First-principles data

According to HSE06 hybrid DFT, the (100) face of ordered Ba₁.₅Sr₁.₅Mg [Immm, #71] (8.9 Å thin film) has an average DOS within approximately ±0.2 eV of the Fermi level of 1.040 states/eV per atom. According to AM05, a (110) film of SrCa₄Mg (~8 Å thick, indexed on the ordered crystal's axes, outermost Ca replaced by Cd) has an average DOS within approximately ±0.2 eV of the Fermi level of 0.888 states/eV per atom. At the SG4 level, the (001) face of MgY₂ [Cmcm, #63] (10.8 Å thin film) shows an average DOS within approximately ±0.2 eV of the Fermi level of 1.517 states/eV per atom. According to HSE06 hybrid DFT, the (10-10) face of La₂Cu₆P₃ [P-62m, #189] (6.2 Å thin film) has an average DOS within approximately ±0.2 eV of the Fermi level of 0.249 states/eV per atom. At the DFT (PBEsol) level, a (001) film of VRh (~13 Å thick, indexed on the ordered crystal's axes, outermost Rh replaced by Ru) shows an average DOS within approximately ±0.2 eV of the Fermi level of 1.210 states/eV per atom. At the MS-B86bl level, a (001) film of Nb2VC2 (about 11 Å thick (on the ordered crystal's own axes), with Ta for the outermost V) shows an average DOS within approximately ±0.2 eV of the Fermi level of 0.573 states/eV per atom. According to DFT-LDA, the (110) surface of Co2Pt2NiAl [P4mm] (3.8 Å film) has an average DOS within approximately ±0.2 eV of the Fermi level of 1.560 states/eV per atom and a highest spin moment of any atom of 1.998 μ_B. At the HISS level, Ta₃W₅ [P4/mmm, #123] shows an average DOS within approximately ±0.2 eV of the Fermi level of 0.400 states/eV per atom. According to HSE06 hybrid DFT, a (110) film of MoRu₃Si₂ (~8 Å thick, indexed on the ordered crystal's axes) has an average DOS within approximately ±0.2 eV of the Fermi level of 0.302 states/eV per atom. At the HSE06 hybrid DFT level, a (100) film of RuIr₂Co (film thickness ca. 8 Å, Miller indices {110} in the underlying tetragonal lattice, Ni substitution at the outermost Ru positions) shows an average DOS within approximately ±0.2 eV of the Fermi level of 0.433 states/eV per atom, a spin polarisation of the electronic states near the Fermi level of -39.83 % and a highest spin moment of any atom of 2.363 μ_B. According to DFT (PBEsol), the (10-10) face of Ti₁₀Sn₇ [P-31m, #162] (14.1 Å thin film) has an average DOS within approximately ±0.2 eV of the Fermi level of 1.093 states/eV per atom. According to HISS, YSc₄ [I4/mmm, #139] has an average DOS within approximately ±0.2 eV of the Fermi level of 1.463 states/eV per atom. At the vdW-DF3-opt1 level, the (101) face of Ba₃Sr₄ [I4/mmm, #139] (4.7 Å thin film) (remark: doubtful) shows an average DOS within approximately ±0.2 eV of the Fermi level of 1.759 states/eV per atom. At the r2SCAN meta-GGA level, Sc₂ZrZn [P4/mmm, #123] shows an average DOS within approximately ±0.2 eV of the Fermi level of 0.986 states/eV per atom. At the TM level, a (001) film of Ni₄Au₂Si₇ (thickness: approx. 8 Å) shows an average DOS within approximately ±0.2 eV of the Fermi level of 0.465 states/eV per atom. According to HSE06 hybrid DFT, the (10-10) face of Mg₂Si [P-62m, #189] (12.2 Å thin film) has an average DOS within approximately ±0.2 eV of the Fermi level of 0.182 states/eV per atom. At the HISS level, Nb₃IrPt₂ [P4/mmm, #123] shows an average DOS within approximately ±0.2 eV of the Fermi level of 0.493 states/eV per atom. According to r2SCAN meta-GGA, CaHf₂Ir₂ [I4/mmm, #139] has an average DOS within approximately ±0.2 eV of the Fermi level of 0.643 states/eV per atom. At the DFT (PBEsol) level, the (10-11) face of Ag₂CuAl₂ [R-3m, #166] (4.9 Å thin film) shows an average DOS within approximately ±0.2 eV of the Fermi level of 0.466 states/eV per atom. At the DFT-LDA level, the (100) face of La₃Fe₂B₂N₃ [I4/mmm, #139] (7.3 Å thin film) shows an average DOS within approximately ±0.2 eV of the Fermi level of 0.472 states/eV per atom, a spin polarisation of the electronic states near the Fermi level of -9.75 % and a highest spin moment of any atom of 2.577 μ_B. At the HISS+SOC level, the (100) face of HfCuGe₂ [P4/nmm, #129] (3.8 Å thin film) shows an average DOS within approximately ±0.2 eV of the Fermi level of 0.294 states/eV per atom. According to r2SCAN meta-GGA, the (10-10) face of Zr₃PdAu₂Zn₃ [P-62m, #189] (6.4 Å thin film) has an average DOS within approximately ±0.2 eV of the Fermi level of 0.884 states/eV per atom. At the optPBE-vdW level, the (10-11) face of Co₂ZnSn₄ [R-3m, #166] (10.8 Å thin film) shows an average DOS within approximately ±0.2 eV of the Fermi level of 0.720 states/eV per atom. According to HSE06 hybrid DFT, the (001) face of Ag₂Cu [Fmmm, #69] (16.4 Å thin film) has an average DOS within approximately ±0.2 eV of the Fermi level of 0.229 states/eV per atom. At the MS-B86bl level, a (11-20) film of Ni2Ga2Al (about 8 Å thick (on the ordered crystal's own axes)) shows an average DOS within approximately ±0.2 eV of the Fermi level of 0.419 states/eV per atom. At the r2SCAN meta-GGA level, LaRuZn [P-62m, #189] shows an average DOS within approximately ±0.2 eV of the Fermi level of 0.604 states/eV per atom. At the r2SCAN meta-GGA level, the (101) face of Sc₅PtIn₄ [P4/mmm, #123] (9.6 Å thin film) shows an average DOS within approximately ±0.2 eV of the Fermi level of 0.794 states/eV per atom. At the DFT-LDA level, the (0001) face of Ca₂Pd₆Sn [P-3m1, #164] (17.9 Å thin film) shows an average DOS within approximately ±0.2 eV of the Fermi level of 0.364 states/eV per atom. At the r2SCAN meta-GGA level, the (100) face of Pd₅Au₂Te [I4/mmm, #139] (10.2 Å thin film) shows an average DOS within approximately ±0.2 eV of the Fermi level of 0.673 states/eV per atom. According to DFT (PBEsol), the (100) face of La₄CoBi₂ [I4/mmm, #139] (7.4 Å thin film) has an average DOS within approximately ±0.2 eV of the Fermi level of 1.088 states/eV per atom. At the HSE06 hybrid DFT level, the (010) face of ordered ScSe₀.₈S₀.₂ [Immm, #71] (8.0 Å thin film) shows an average DOS within approximately ±0.2 eV of the Fermi level of 0.435 states/eV per atom. At the r2SCAN meta-GGA level, the (001) face of PbNbF₆ [Fm-3m, #225] (8.8 Å thin film) (remark: doubtful: a missing or small moment may come from starting with too little spin, or none) shows an average DOS within approximately ±0.2 eV of the Fermi level of 1.282 states/eV per atom.